Calculated properties

Y₄InS₂ (Cmcm) was studied in r2SCAN meta-GGA, where its bulk modulus equals 76 GPa.
Within r2SCAN meta-GGA, MgCdSe₂ (Pna2₁) is found to have a bulk modulus of 50 GPa.